Relaxed structures from a DFT study of CH3 adsorbed on Co/Si-terminated CoSi(100) precovered with 8.5 Cl per nm²

They can include metastable forms and reference structures, such as a clean host or a free molecule. Learned potentials proposed many of the starting structures, and made any amorphous part.

A slab (CCl10Co48H3Si48), relaxed in rev-vdW-DF2 with the first 48 atoms held:
110
Lattice="12.4992 0 0 -3.1248 9.3744 0 0 0 22.5" pbc="T T F"
Co 0 2.219 6
Co 6.25 2.219 6
Co 3.125 5.344 6
Co 9.374 5.344 6
Co 0 8.469 6
Co 6.25 8.469 6
Si 0.983 0 6.055
Si 7.232 0 6.055
Si 4.107 3.125 6.055
Si 10.357 3.125 6.055
Si 0.983 6.25 6.055
Si 7.232 6.25 6.055
Si 4.687 0.58 6.874
Si 10.937 0.58 6.874
Co 2.468 1.562 6.929
Co 8.718 1.562 6.929
Si 1.562 3.704 6.874
Si 7.812 3.704 6.874
Co -0.657 4.687 6.929
Co 5.593 4.687 6.929
Si -1.562 6.829 6.874
Si 4.687 6.829 6.874
Co 2.468 7.812 6.929
Co 8.718 7.812 6.929
Co 4.687 2.468 8.21
Co 10.937 2.468 8.21
Co 1.562 5.593 8.21
Co 7.812 5.593 8.21
Co -1.562 8.718 8.21
Co 4.687 8.718 8.21
Si 0.58 1.562 8.264
Si 6.829 1.562 8.264
Si 3.704 4.687 8.264
Si 9.954 4.687 8.264
Si 0.58 7.812 8.264
Si 6.829 7.812 8.264
Co 5.344 0 9.139
Co 11.594 0 9.139
Si 3.125 0.983 9.084
Si 9.374 0.983 9.084
Co 2.219 3.125 9.139
Co 8.469 3.125 9.139
Si 0 4.107 9.084
Si 6.25 4.107 9.084
Co -0.906 6.25 9.139
Co 5.344 6.25 9.139
Si 3.125 7.232 9.084
Si 9.374 7.232 9.084
Co -0.004 2.194 10.422
Co 6.258 2.235 10.42
Co 9.39 5.338 10.431
Co 3.155 5.355 10.393
Co 0.001 8.46 10.421
Co 6.272 8.488 10.43
Si 7.225 0.009 10.47
Si 4.11 3.123 10.471
Si 10.355 3.102 10.524
Si 7.239 6.247 10.484
Si 0.991 6.258 10.454
Si -2.132 9.351 10.514
Si 10.964 0.588 11.324
Co 2.498 1.546 11.281
Si 1.595 3.677 11.274
Si 7.813 3.676 11.34
Co -0.629 4.611 11.32
Co 5.604 4.661 11.344
Si -1.524 6.79 11.295
Si 4.691 6.786 11.316
Co 2.495 7.784 11.326
Si 4.635 0.542 11.354
Co 8.741 1.553 11.394
Co 8.721 7.806 11.398
Co 1.612 5.594 12.486
Co 4.663 8.67 12.526
Co 4.71 2.479 12.566
Co 7.802 5.57 12.576
Si 0.694 1.527 12.694
Si 6.802 1.582 12.729
Co 11.008 2.465 12.731
Si 6.808 7.792 12.748
Co -1.583 8.637 12.663
Si 9.953 4.638 12.795
Si 3.715 4.73 12.767
Si 0.64 7.772 12.751
Co 2.259 3.073 13.42
Co -0.878 6.121 13.367
Co 2.267 9.313 13.418
Co 11.526 0.013 13.526
Si 9.331 0.737 13.499
Si 0.219 4.081 13.516
Co 5.4 6.168 13.469
Si 9.476 7.017 13.506
Co 8.454 3.077 13.584
Si 6.249 3.985 13.706
Si 3.173 7.164 13.739
Si 3.635 1.396 14.258
Cl -0.966 9.24 14.825
Cl 11.591 1.76 14.993
Cl 9.002 4.38 15.284
Cl 8.45 1.218 15.385
Cl -0.35 5.06 15.421
Cl 8.795 7.829 15.38
C 2.644 6.76 15.524
Cl 5.744 6.952 15.453
Cl 5.108 0.487 15.644
H 1.564 6.905 15.643
Cl 2.622 2.855 15.681
Cl 5.815 3.686 15.75
H 2.905 5.716 15.751
H 3.181 7.418 16.217

A slab (CCl10Co48H3Si48), relaxed in rev-vdW-DF2 with the first 48 atoms held:
110
Lattice="12.4992 0 0 -3.1248 9.3744 0 0 0 22.5" pbc="T T F"
Co 0 2.219 6
Co 6.25 2.219 6
Co 3.125 5.344 6
Co 9.374 5.344 6
Co 0 8.469 6
Co 6.25 8.469 6
Si 0.983 0 6.055
Si 7.232 0 6.055
Si 4.107 3.125 6.055
Si 10.357 3.125 6.055
Si 0.983 6.25 6.055
Si 7.232 6.25 6.055
Si 4.687 0.58 6.874
Si 10.937 0.58 6.874
Co 2.468 1.562 6.929
Co 8.718 1.562 6.929
Si 1.562 3.704 6.874
Si 7.812 3.704 6.874
Co -0.657 4.687 6.929
Co 5.593 4.687 6.929
Si -1.562 6.829 6.874
Si 4.687 6.829 6.874
Co 2.468 7.812 6.929
Co 8.718 7.812 6.929
Co 4.687 2.468 8.21
Co 10.937 2.468 8.21
Co 1.562 5.593 8.21
Co 7.812 5.593 8.21
Co -1.562 8.718 8.21
Co 4.687 8.718 8.21
Si 0.58 1.562 8.264
Si 6.829 1.562 8.264
Si 3.704 4.687 8.264
Si 9.954 4.687 8.264
Si 0.58 7.812 8.264
Si 6.829 7.812 8.264
Co 5.344 0 9.139
Co 11.594 0 9.139
Si 3.125 0.983 9.084
Si 9.374 0.983 9.084
Co 2.219 3.125 9.139
Co 8.469 3.125 9.139
Si 0 4.107 9.084
Si 6.25 4.107 9.084
Co -0.906 6.25 9.139
Co 5.344 6.25 9.139
Si 3.125 7.232 9.084
Si 9.374 7.232 9.084
Co 0.014 2.208 10.402
Co 6.25 2.232 10.403
Co 3.165 5.36 10.406
Co 9.386 5.361 10.407
Co -0.003 8.456 10.435
Co 6.244 8.461 10.442
Si 4.107 3.114 10.483
Si 10.354 3.1 10.471
Si 0.996 6.249 10.466
Si 7.229 6.25 10.49
Si -2.144 9.344 10.529
Si 4.103 9.361 10.526
Co 2.479 1.528 11.302
Co 8.727 1.537 11.305
Si 1.601 3.661 11.285
Si 7.819 3.675 11.308
Co -0.63 4.62 11.294
Si -1.529 6.783 11.32
Si 4.72 6.796 11.342
Si 4.634 0.541 11.352
Si 10.89 0.549 11.353
Co 5.609 4.641 11.361
Co 2.509 7.782 11.351
Co 8.748 7.785 11.354
Co 1.61 5.562 12.51
Co 4.731 2.451 12.571
Co 11.033 2.479 12.566
Co 7.81 5.575 12.563
Si 0.641 1.525 12.718
Si 6.853 1.603 12.704
Si 9.947 4.726 12.695
Co -1.623 8.58 12.712
Co 4.635 8.644 12.696
Si 3.738 4.678 12.784
Si 0.621 7.744 12.755
Si 6.864 7.789 12.785
Co 2.264 3.047 13.431
Co 8.585 3.092 13.39
Co -0.857 6.098 13.4
Co 2.214 9.29 13.425
Co 8.474 9.281 13.43
Si 0.154 3.981 13.493
Co 5.414 6.13 13.467
Si 9.368 7.048 13.677
Si 3.131 7.071 13.665
Si 6.411 3.984 13.769
Si 3.613 1.364 14.245
Si 9.992 1.468 14.282
Cl 8.315 0.138 14.794
Cl -1.005 9.2 14.841
Cl -0.459 4.885 15.393
Cl 5.806 6.618 15.525
Cl 9.24 3.035 15.648
C 6.151 3.621 15.614
Cl 2.544 6.625 15.642
Cl 5.05 0.445 15.664
Cl 11.402 0.505 15.667
Cl 2.635 2.859 15.691
H 6.405 2.578 15.832
Cl 9.204 6.715 15.755
H 5.121 3.839 15.922
H 6.825 4.287 16.168

A slab (CCl10Co48H3Si48), relaxed in rev-vdW-DF2 with the first 48 atoms held:
110
Lattice="12.4992 0 0 -3.1248 9.3744 0 0 0 22.5" pbc="T T F"
Co 0 2.219 6
Co 6.25 2.219 6
Co 3.125 5.344 6
Co 9.374 5.344 6
Co 0 8.469 6
Co 6.25 8.469 6
Si 0.983 0 6.055
Si 7.232 0 6.055
Si 4.107 3.125 6.055
Si 10.357 3.125 6.055
Si 0.983 6.25 6.055
Si 7.232 6.25 6.055
Si 4.687 0.58 6.874
Si 10.937 0.58 6.874
Co 2.468 1.562 6.929
Co 8.718 1.562 6.929
Si 1.562 3.704 6.874
Si 7.812 3.704 6.874
Co -0.657 4.687 6.929
Co 5.593 4.687 6.929
Si -1.562 6.829 6.874
Si 4.687 6.829 6.874
Co 2.468 7.812 6.929
Co 8.718 7.812 6.929
Co 4.687 2.468 8.21
Co 10.937 2.468 8.21
Co 1.562 5.593 8.21
Co 7.812 5.593 8.21
Co -1.562 8.718 8.21
Co 4.687 8.718 8.21
Si 0.58 1.562 8.264
Si 6.829 1.562 8.264
Si 3.704 4.687 8.264
Si 9.954 4.687 8.264
Si 0.58 7.812 8.264
Si 6.829 7.812 8.264
Co 5.344 0 9.139
Co 11.594 0 9.139
Si 3.125 0.983 9.084
Si 9.374 0.983 9.084
Co 2.219 3.125 9.139
Co 8.469 3.125 9.139
Si 0 4.107 9.084
Si 6.25 4.107 9.084
Co -0.906 6.25 9.139
Co 5.344 6.25 9.139
Si 3.125 7.232 9.084
Si 9.374 7.232 9.084
Co -0.001 2.224 10.404
Co 6.261 2.208 10.402
Co 3.137 5.365 10.407
Co 9.414 5.361 10.404
Co -0.001 8.461 10.443
Co 6.248 8.459 10.433
Si 4.102 3.102 10.471
Si 10.356 3.109 10.483
Si 0.981 6.253 10.489
Si 7.246 6.251 10.463
Si 4.105 9.344 10.532
Si -2.145 9.358 10.528
Si 4.64 0.557 11.35
Co 2.478 1.535 11.308
Co 8.732 1.529 11.3
Si 1.566 3.672 11.303
Si 7.849 3.661 11.285
Co -0.646 4.643 11.336
Co 5.618 4.622 11.288
Si -1.526 6.79 11.345
Si 4.721 6.784 11.325
Si 10.884 0.545 11.357
Co 2.501 7.782 11.378
Co 8.76 7.782 11.35
Co 7.861 5.565 12.505
Co 4.779 2.496 12.567
Co 10.99 2.465 12.583
Co 1.559 5.565 12.556
Si 6.892 1.531 12.713
Si 0.611 1.587 12.71
Si 3.696 4.73 12.7
Co -1.606 8.626 12.7
Co 4.638 8.586 12.705
Si 9.986 4.681 12.78
Si 6.872 7.748 12.751
Si 0.618 7.778 12.785
Co 2.311 3.097 13.397
Co 8.51 3.059 13.435
Co 5.416 6.09 13.391
Co 2.222 9.31 13.419
Co 8.472 9.291 13.426
Si 6.402 3.988 13.497
Co -0.83 6.103 13.477
Si 0.142 3.972 13.723
Si 3.134 7.058 13.711
Si 9.376 7.069 13.665
Si 9.897 1.404 14.287
Si 3.731 1.462 14.268
Cl 2.085 0.109 14.799
Cl 5.26 9.228 14.824
Cl 5.779 4.926 15.408
Cl -0.478 6.569 15.55
Cl 8.784 6.609 15.635
C 2.947 6.761 15.577
Cl 11.311 0.413 15.657
Cl 5.186 0.504 15.657
Cl 8.916 2.872 15.694
Cl 2.992 2.992 15.664
Cl -0.197 3.466 15.746
H 3.063 5.687 15.774
H 1.954 7.079 15.919
H 3.723 7.312 16.129

A slab (CCl10Co48H3Si48), relaxed in rev-vdW-DF2 with the first 48 atoms held:
110
Lattice="12.4992 0 0 -3.1248 9.3744 0 0 0 22.5" pbc="T T F"
Co 0 2.219 6
Co 6.25 2.219 6
Co 3.125 5.344 6
Co 9.374 5.344 6
Co 0 8.469 6
Co 6.25 8.469 6
Si 0.983 0 6.055
Si 7.232 0 6.055
Si 4.107 3.125 6.055
Si 10.357 3.125 6.055
Si 0.983 6.25 6.055
Si 7.232 6.25 6.055
Si 4.687 0.58 6.874
Si 10.937 0.58 6.874
Co 2.468 1.562 6.929
Co 8.718 1.562 6.929
Si 1.562 3.704 6.874
Si 7.812 3.704 6.874
Co -0.657 4.687 6.929
Co 5.593 4.687 6.929
Si -1.562 6.829 6.874
Si 4.687 6.829 6.874
Co 2.468 7.812 6.929
Co 8.718 7.812 6.929
Co 4.687 2.468 8.21
Co 10.937 2.468 8.21
Co 1.562 5.593 8.21
Co 7.812 5.593 8.21
Co -1.562 8.718 8.21
Co 4.687 8.718 8.21
Si 0.58 1.562 8.264
Si 6.829 1.562 8.264
Si 3.704 4.687 8.264
Si 9.954 4.687 8.264
Si 0.58 7.812 8.264
Si 6.829 7.812 8.264
Co 5.344 0 9.139
Co 11.594 0 9.139
Si 3.125 0.983 9.084
Si 9.374 0.983 9.084
Co 2.219 3.125 9.139
Co 8.469 3.125 9.139
Si 0 4.107 9.084
Si 6.25 4.107 9.084
Co -0.906 6.25 9.139
Co 5.344 6.25 9.139
Si 3.125 7.232 9.084
Si 9.374 7.232 9.084
Co 0.018 2.241 10.421
Co 6.248 2.193 10.417
Co 3.143 5.338 10.425
Co 9.4 5.356 10.399
Co 0.023 8.479 10.435
Co 6.246 8.459 10.42
Si 0.979 0.009 10.466
Si 4.113 3.101 10.519
Si 10.359 3.125 10.468
Si 0.99 6.259 10.484
Si 7.236 6.259 10.456
Si 4.115 9.352 10.516
Si 4.714 0.578 11.317
Co 8.746 1.545 11.28
Si 1.584 3.689 11.313
Si 7.832 3.678 11.28
Co 5.625 4.61 11.332
Si -1.56 6.797 11.324
Si 4.723 6.793 11.295
Co 8.745 7.788 11.312
Si 10.881 0.527 11.356
Co 2.486 1.566 11.388
Co -0.667 4.685 11.39
Co 2.473 7.808 11.402
Co 10.966 2.453 12.549
Co 7.84 5.607 12.497
Co -1.588 8.679 12.53
Co 1.551 5.575 12.569
Si 0.563 1.54 12.726
Si 6.935 1.538 12.7
Co 4.737 2.432 12.709
Si 9.926 4.736 12.748
Co 4.661 8.644 12.665
Si 3.712 4.63 12.765
Si 0.557 7.761 12.79
Si 6.877 7.782 12.765
Co 8.51 3.074 13.4
Co 5.356 6.133 13.367
Co 8.52 9.283 13.428
Si 3.094 0.752 13.476
Si 0.045 3.942 13.516
Si 3.225 7.015 13.51
Co 2.146 9.369 13.529
Co 2.19 3.12 13.613
Si 6.446 4.09 13.568
Co -0.912 6.209 13.599
Si 9.352 7.134 13.705
Si 9.883 1.419 14.258
Cl 5.313 9.246 14.836
Cl 5.354 1.734 14.993
C 5.903 4.916 15.212
H 5.509 5.997 15.166
Cl 2.19 1.397 15.324
Cl -0.561 7.517 15.34
Cl -0.759 4.378 15.436
Cl 2.613 4.465 15.352
Cl 2.588 7.83 15.398
Cl 11.399 0.642 15.645
Cl 8.841 2.884 15.675
H 5.122 4.367 15.747
Cl 8.772 6.675 15.705
H 6.825 5.022 15.8

A slab (CCl10Co48H3Si48), relaxed in rev-vdW-DF2 with the first 48 atoms held:
110
Lattice="12.4992 0 0 -3.1248 9.3744 0 0 0 22.5" pbc="T T F"
Co 0 2.219 6
Co 6.25 2.219 6
Co 3.125 5.344 6
Co 9.374 5.344 6
Co 0 8.469 6
Co 6.25 8.469 6
Si 0.983 0 6.055
Si 7.232 0 6.055
Si 4.107 3.125 6.055
Si 10.357 3.125 6.055
Si 0.983 6.25 6.055
Si 7.232 6.25 6.055
Si 4.687 0.58 6.874
Si 10.937 0.58 6.874
Co 2.468 1.562 6.929
Co 8.718 1.562 6.929
Si 1.562 3.704 6.874
Si 7.812 3.704 6.874
Co -0.657 4.687 6.929
Co 5.593 4.687 6.929
Si -1.562 6.829 6.874
Si 4.687 6.829 6.874
Co 2.468 7.812 6.929
Co 8.718 7.812 6.929
Co 4.687 2.468 8.21
Co 10.937 2.468 8.21
Co 1.562 5.593 8.21
Co 7.812 5.593 8.21
Co -1.562 8.718 8.21
Co 4.687 8.718 8.21
Si 0.58 1.562 8.264
Si 6.829 1.562 8.264
Si 3.704 4.687 8.264
Si 9.954 4.687 8.264
Si 0.58 7.812 8.264
Si 6.829 7.812 8.264
Co 5.344 0 9.139
Co 11.594 0 9.139
Si 3.125 0.983 9.084
Si 9.374 0.983 9.084
Co 2.219 3.125 9.139
Co 8.469 3.125 9.139
Si 0 4.107 9.084
Si 6.25 4.107 9.084
Co -0.906 6.25 9.139
Co 5.344 6.25 9.139
Si 3.125 7.232 9.084
Si 9.374 7.232 9.084
Co 0.032 2.225 10.395
Co 6.262 2.212 10.429
Co 9.373 5.333 10.419
Co 3.148 5.362 10.432
Co 6.249 8.444 10.421
Co 0.01 8.492 10.421
Si 4.112 3.123 10.487
Si 10.365 3.129 10.453
Si 7.242 6.226 10.513
Si 0.976 6.266 10.464
Si -2.139 9.373 10.475
Si 4.107 9.352 10.52
Si 4.688 0.552 11.345
Si 10.97 0.553 11.275
Co 8.75 1.485 11.318
Si 1.565 3.673 11.307
Si 7.848 3.664 11.294
Co -0.633 4.66 11.309
Si 4.717 6.839 11.321
Co 8.746 7.793 11.281
Co 2.478 1.536 11.386
Co 5.6 4.683 11.396
Si -1.614 6.778 11.357
Co 2.488 7.81 11.391
Co 10.987 2.478 12.494
Co 1.535 5.569 12.519
Co 4.668 2.445 12.578
Co -1.546 8.695 12.562
Co 7.786 5.51 12.664
Si 0.55 7.839 12.741
Si 6.943 7.776 12.695
Co 4.757 8.715 12.722
Si 6.825 1.516 12.77
Si 0.587 1.595 12.761
Si 10.008 4.647 12.755
Si 3.689 4.671 12.751
Co 8.489 2.994 13.367
Co -0.849 6.156 13.426
Co 8.509 9.322 13.416
Si 9.591 0.954 13.519
Co 2.242 3.096 13.469
Si 6.345 3.887 13.508
Co 5.278 6.26 13.523
Si 3.09 6.998 13.488
Co 2.222 9.33 13.595
Si 3.127 0.873 13.723
Si 0.034 4.018 13.688
Si 9.885 7.637 14.258
Cl 8.417 6.104 14.822
Cl 5.35 8 14.994
Cl 5.867 1.228 15.32
Cl 8.996 1.924 15.404
Cl 2.593 3.975 15.413
Cl 5.687 4.693 15.39
Cl 2.205 7.473 15.381
C 2.72 0.797 15.581
Cl -0.594 3.496 15.643
Cl -1.138 6.753 15.653
Cl 8.873 9.097 15.682
H 1.677 1.067 15.786
H -0.203 9.156 15.948
H 3.376 1.514 16.084

A slab (Cl10Co48Si48), relaxed in rev-vdW-DF2 with the first 48 atoms held:
106
Lattice="12.4992 0 0 -3.1248 9.3744 0 0 0 22.5" pbc="T T F"
Co 0 2.219 6
Co 6.25 2.219 6
Co 3.125 5.344 6
Co 9.374 5.344 6
Co 0 8.469 6
Co 6.25 8.469 6
Si 0.983 0 6.055
Si 7.232 0 6.055
Si 4.107 3.125 6.055
Si 10.357 3.125 6.055
Si 0.983 6.25 6.055
Si 7.232 6.25 6.055
Si 4.687 0.58 6.874
Si 10.937 0.58 6.874
Co 2.468 1.562 6.929
Co 8.718 1.562 6.929
Si 1.562 3.704 6.874
Si 7.812 3.704 6.874
Co -0.657 4.687 6.929
Co 5.593 4.687 6.929
Si -1.562 6.829 6.874
Si 4.687 6.829 6.874
Co 2.468 7.812 6.929
Co 8.718 7.812 6.929
Co 4.687 2.468 8.21
Co 10.937 2.468 8.21
Co 1.562 5.593 8.21
Co 7.812 5.593 8.21
Co -1.562 8.718 8.21
Co 4.687 8.718 8.21
Si 0.58 1.562 8.264
Si 6.829 1.562 8.264
Si 3.704 4.687 8.264
Si 9.954 4.687 8.264
Si 0.58 7.812 8.264
Si 6.829 7.812 8.264
Co 5.344 0 9.139
Co 11.594 0 9.139
Si 3.125 0.983 9.084
Si 9.374 0.983 9.084
Co 2.219 3.125 9.139
Co 8.469 3.125 9.139
Si 0 4.107 9.084
Si 6.25 4.107 9.084
Co -0.906 6.25 9.139
Co 5.344 6.25 9.139
Si 3.125 7.232 9.084
Si 9.374 7.232 9.084
Co 0.006 2.205 10.41
Co 6.255 2.205 10.409
Co 3.147 5.36 10.404
Co 9.397 5.36 10.404
Co -0.001 8.461 10.438
Co 6.249 8.462 10.438
Si 4.106 3.096 10.473
Si 10.356 3.096 10.473
Si 0.989 6.259 10.469
Si 7.239 6.259 10.469
Si -2.142 9.349 10.538
Si 4.107 9.348 10.537
Co 2.481 1.532 11.31
Co 8.731 1.53 11.31
Si 1.584 3.664 11.286
Si 7.834 3.664 11.286
Co -0.642 4.624 11.299
Co 5.608 4.624 11.298
Si -1.53 6.791 11.327
Si 4.719 6.79 11.327
Si 4.635 0.549 11.368
Si 10.885 0.548 11.368
Co 2.508 7.792 11.36
Co 8.757 7.792 11.36
Co 1.577 5.577 12.52
Co 7.826 5.576 12.52
Co 4.751 2.488 12.587
Co 11.001 2.488 12.587
Si 0.631 1.534 12.727
Si 6.88 1.533 12.725
Si 3.687 4.696 12.713
Si 9.937 4.696 12.714
Co -1.602 8.598 12.73
Co 4.648 8.599 12.728
Si 0.621 7.745 12.773
Si 6.87 7.744 12.774
Co 2.25 3.072 13.432
Co 8.501 3.072 13.431
Co -0.881 6.104 13.408
Co 5.369 6.103 13.407
Co 2.226 9.304 13.437
Co 8.476 9.306 13.437
Si 0.135 3.991 13.51
Si 6.386 3.99 13.509
Si 3.146 7.056 13.674
Si 9.391 7.056 13.673
Si 3.659 1.449 14.29
Si 9.908 1.45 14.291
Cl -0.932 9.253 14.876
Cl 5.318 9.255 14.875
Cl -0.529 4.888 15.414
Cl 5.721 4.883 15.412
Cl 5.193 0.666 15.665
Cl 11.442 0.671 15.666
Cl 2.693 2.945 15.688
Cl 8.942 2.949 15.687
Cl 2.745 6.727 15.723
Cl 8.99 6.73 15.722
